compound	space group	case	method	remark	result	measured
bare Cu(111)	-	tricarbonyl(trimethylenemethane)ruthenium adsorbed on a full inhibitor layer of 1-octanethiol (bound by OctSH → C8H17S* + ½ H2; 6.1 per nm²), 1.48 nm² cell	rev-vdW-DF2//r2SCAN+rVV10	not checked against measurements	molecular adsorption energy (negative if bound) -0.28 eV	-
hydroxylated monoclinic ZrO2(-111), with 4.5 bridging OH per nm²	-	C atom (in CH3O3S; bonded to 3 H and S) of reacted MeSO3H (split into CH3O3S (on Zr) and H (on O)), coverage 0.75 per nm²	HSE06 ΔSCF on r2SCAN+rVV10 geometries	not checked against measurements; other products may be lower	C 1s core-electron binding energy shift (ΔCEBE) from C attached to 3 H and one S in gaseous MsOH -1.00 eV	-
sublimation 1/3 Zn3(C6H12NO)3(Me)3(s) → ZnC7H15NO(g) (C6H12NO has SMILES CC([O-])=NC(C)(C)C)	-	molecular solid, space group: P-1, formula units per primitive cell: 2	r2SCAN+rVV10//rev-vdW-DF2	the same calculation in rev-vdW-DF2 missed its lab check on differences between like compounds	ΔE_sub (static, no vibrations) 129.3 kJ mol⁻¹; ΔH_sub(298 K) estimated as ΔE_static − 2RT 124.4 kJ mol⁻¹	-
the gas-phase reaction TaCl4(OEt) → TaCl3(OEt) + Cl	-	-	a collision-limit estimate on ωB97M(2)//PBE0-D3(BJ)	not checked against measurements	maximum possible log10 k∞ at 200 °C, k∞ in s⁻¹ -24.9; maximum possible log10 k∞ at 300 °C, k∞ in s⁻¹ -17.6; maximum possible log10 k∞ at 400 °C, k∞ in s⁻¹ -12.5	-
Ba3Ti2O7 in the Ruddlesden-Popper structure	-	stress-free, space group Fmm2, the ideal Ruddlesden-Popper cell's axes a ≤ b	LDA	the same calculation in r2SCAN+rVV10 missed its lab check; functionals disagree on how polar it is; the cell is polar, so this may be a frozen ferroelectric's response	soft-mode frequency (E ∥ a) 81 cm^-1; soft phonon frequency for polarization along b 81 cm^-1; soft-mode wavenumber along c 187 cm^-1; fraction of the a-axis ionic permittivity due to the soft mode 0.58; proportion of the ionic dielectric response along b arising from the soft phonon 0.58; relative contribution of the soft mode to the lattice dielectric constant along c 0.31	-
pristine W(110)	-	reaction MoOCl4 → MoOCl3* + Cl* at a full inhibitor layer of (dimethylamino)trimethylsilane (bound by SiMe3(NMe2) → SiC5H14N* + ½ H2; 2.0 per nm²), less one molecule per cell,, 1.48 nm² supercell	optB88-vdW//r2SCAN+rVV10	not checked against measurements; its electronic state is in doubt	transition-state energy referenced to the reactants at infinite separation -6.15 eV	-
monoclinic (P21/c) ZrO2 with Al on 6.25% of the cation sites and W on 3.12% of the cation sites	-	stress-free, one quasi-random Zr29Al2WO64 cell	PBEsol	-	average clamped static dielectric constant 20.8; smallest principal component of the clamped static dielectric tensor 17.2; middle principal static relative permittivity at fixed strain 21.6; largest principal static relative permittivity ε^S 23.8	-
Ru	P63/mmc	migration of a substitutional Ga impurity atom into a neighboring V_Ru, jump distance 2.7 Å, fractional displacement (1, 1, 0)	PBEsol	not checked against measurements	energy barrier Eb 0.74 eV	-
MoSi2-type PdZr2	-	-	r2SCAN	-	length of lattice vector a 3.333 Å; unit cell dimension c 10.817 Å	a = 3.306, c = 10.894 Å (MoSi2 type)
single Cu adatom on bare hexagonal La2O3(0001)	-	unreacted on the surface	rev-vdW-DF2	the same calculation in r2SCAN+rVV10 missed its lab check	energy required to remove the adatom from the surface to vacuum as a free atom 1.08 eV	-
individual Mo adatom on the (2×1) reconstruction of Si(100) with all dimer atoms singly Cl-terminated	-	including reactive configurations with the surface	rev-vdW-DF2	the same calculation in r2SCAN+rVV10 missed its lab check; an atom lies within the surface; it reacts with the surface, and a lower structure may well be missing	energy required to remove the adatom from the surface to vacuum as a free atom 3.75 eV	-
gas-phase ion-pair formation e⁻ + AcOEt → CH3CH2OCO⁺ + CH3⁻ + e⁻	-	parent molecule: ethyl acetate	ωB97M-V//ωB97X-D3(BJ)	not checked against measurements	thermochemical onset at 0 K 10.92 eV	-
gas-phase dissociation TaCl4(dmae) → TaCl4 + dmae	-	dmae: 2-dimethylaminoethoxo	B2GP-PLYP-D3(BJ)//ωB97X-D3(BJ)	not checked against measurements	BDE at 0 K 5.32 eV	-
gas-phase reaction between TiBr4 and atomic H yielding TiBr3 and HBr by abstraction	-	-	ωB97X-D3(BJ)	-	ΔS_rxn at 298 K and 1 bar 59.3 J/(mol K); ΔZPE of reaction 12.2 kJ mol⁻¹	-
dissociative electron attachment to gas-phase Sn(OH)2 forming OH⁻ and Sn(OH)	-	-	ωB97M-V//ωB97X-D3(BJ)	not checked against measurements	thermochemical onset at 0 K 2.38 eV	-
bare CoSi2(111), ending in a Si-Co-Si trilayer	-	O atom (in C5MoO5; bonded to C; one of 5 alike) of reacted Mo(CO)6 (split into C5MoO5 (on Co and Si) and CO (on Co)), coverage 0.91 per nm²	r2SCAN+rVV10	other products may be lower	d_O-C 1.14 Å; height h above the top non-H atom of the adsorbate-free slab 5.4 Å	-
Mo(110)-(2×1) with 0.5 ML of O in threefold hollow sites	-	S atom (in CH3S; bonded to C, and to 3 Mo of the surface) of reacted MeSH (split into CH3S (on Mo) and H (on Mo)), coverage 0.89 × 10¹⁴ cm⁻²	r2SCAN ΔSCF on r2SCAN+rVV10 geometries	its lab check passed, but had no case like this; other products may be lower	BE(S 2p3/2) relative to the Fermi edge with single-line experimental calibration 162.29 eV	-
amorphous In-Ga-Zn oxide (In:Ga:Zn = 4:2:3)	-	O atom (bonded to 3 In and 1 Zn at 2.00 to 2.26 Å), defect-free, quenched sample 3	r2SCAN with semicore states	such values missed their lab check; a learned potential made the glass	oxygen-17 quadrupolar coupling C_Q -3.02 MHz	-
α-cristobalite SiO2(101) with 4.9 Q³ silanols/nm²	-	surface O atom (bonded to H and Si, and to Hf of the adsorbate; level with the adsorbate-free surface's top heavy atom) beside intact adsorbed Hf(OiPr)4, coverage 0.61 × 10¹⁴ cm⁻²	PBEsol ΔSCF on r2SCAN+rVV10 geometries	its lab check passed, but had no case like this; at best metastable, as a reacted form is lower	O 1s BE (vs. E_vac of the adsorbate-free surface, one-point calibration to experiment) 538.73 eV; O 1s BE shift from the substrate signal 0.79 eV	-
dissociative attachment process e + CrO2F2 → O + CrOF2⁻ in the gas phase	-	-	B2GP-PLYP-D3(BJ)//ωB97X-D3(BJ)	not checked against measurements; the double hybrid and the other functionals disagree	thermochemical onset at 0 K 3.46 eV	-
gas-phase ion-pair formation e⁻ + InMe(OMe)2 → InMe(OMe)⁺ + OCH3⁻ + e⁻	-	-	r2SCAN-D4//ωB97X-D3(BJ)	not checked against measurements	thermochemical onset at 0 K 8.08 eV	-
amorphous form of InGaZnO4	-	In atom (neighbours O at 2.04, 2.13, 2.19, 2.20 and 2.24 Å; nearest metal Ga at 3.13 Å; 2.39 Å from the defect) at an O vacancy (charge +1; the missing O was bonded to 1 In, 1 Ga and 2 Zn; nearest metals Ga at 1.9 Å, Zn at 2.3 Å, In at 2.4 Å, Zn at 2.4 Å and In at 3.6 Å)	r2SCAN	a learned potential made the glass; it may ionize in a larger cell; this form is never the stable one in HSE06	l = 0 component of the spin population in the atom's PAW augmentation sphere 0.006 electrons; p spin population ρp inside the atom's PAW sphere 0.003 electrons; net spin of d character in the atom's projector augmented-wave sphere 0.003 electrons	-
gas-phase dissociative ionization e⁻ + Hf(MeCp)Me(OMe) → Hf(MeCp)Me⁺ + OCH3 + 2 e⁻	-	-	PBE0-D3(BJ)//ωB97X-D3(BJ)	not checked against measurements	thermochemical onset at 0 K 10.91 eV	-
gaseous SnH3(NHMe)	-	-	PBE0-D3(BJ)	-	smallest Sn-H interatomic distance, central atom to ligand 1.707 Å; maximum centre–ligand Sn–H bond distance 1.720 Å; Sn-N bond distance, center to ligand 2.030 Å; IAO partial charge of the central Sn atom 0.83 e; Bader charge of the central Sn atom 1.59 e	-
single silicon solute atom on a substitutional site 2.2 Å below the (111) surface of iridium	-	-	rev-vdW-DF2	-	h_Si above the clean-surface top atomic plane -2.11 Å; off-centre displacement of the silicon atom 0.07 Å; Si–Ir NN distance 2.59 Å; Si Bader charge 1.10 e; maximum relaxation distance of any host atom 0.05 Å	-
4H-SiC	-	C-site Cu, 2a site, CN = 4 (Si), d_avg = 1.89 Å	r2SCAN with HSE06 band edges	a further charge may be stable; a charge may not be stable; this method missed its lab check	lowest stable charge state q -2 e	-
TaN	P-6m2	interstitial H, most stable site, H next to 3 Ta and 6 N, H taken from H2 gas	r2SCAN+rVV10 on rescaled r2SCAN geometries	not checked against measurements	solution energy without ZPE correction 0.89 eV; dissolution energy with r2SCAN zero-point correction 1.06 eV	-
the gas-phase dissociative electron attachment e⁻ + RuMeCl → RuCl + CH3⁻	-	-	ωB97M-V//ωB97X-D3(BJ)	not checked against measurements; a ground state's spin is unsure	thermochemical onset at 0 K 2.00 eV	-
gaseous PbBr2	-	-	PBE0-D3(BJ)	-	molecular dipole 4.11 D; HOMO eigenvalue -7.81 eV; computed HOMO–LUMO gap 4.61 eV; zero-point vibrational energy 2.9 kJ mol⁻¹; S°(298 K) 335 J/(mol K); wavenumber of the strongest IR-active mode in the harmonic approximation 207 cm^-1	-
Zn at the coincidence interface of Cu(111) with Ru(0001)	-	most stable site, one solute atom per 0.72 nm², matched at 13:12 surface cells, rotated by 16.1°, Ru strained by -2.7% and -2.7%	r2SCAN	an idealized interface, with no sites tried inside the Ru	minimum Zn-Cu distance from the solute 2.42 Å; minimum Zn-Ru distance from the solute 2.57 Å; Bader charge of solute Zn 0.25 e; Voronoi volume VV of solute Zn 12.4 Å3	-
gaseous ZrCl4(NMe3)	-	name: tetrachloro(trimethylamine)zirconium	B2GP-PLYP-D3(BJ)//ωB97X-D3(BJ)	not checked against measurements	vertical ionization potential 10.57 eV; first adiabatic ionization energy (cation fragmented but still loosely held together) 8.54 eV; electron affinity at the fixed neutral geometry 0.67 eV; adiabatic electron affinity 1.10 eV; anion vertical detachment energy 1.42 eV	-
gaseous PMe2(OtBu)	-	name: (tert-butoxy)dimethylphosphine	ωB97X-D3(BJ)	-	P–C distance (center to ligand) 1.829 Å; P–O interatomic distance 1.654 Å; bond angle ∠(C–P–C) 99 deg; C-P-O bond angle (min.) 98 deg; max. bond angle C-P-O 99 deg	-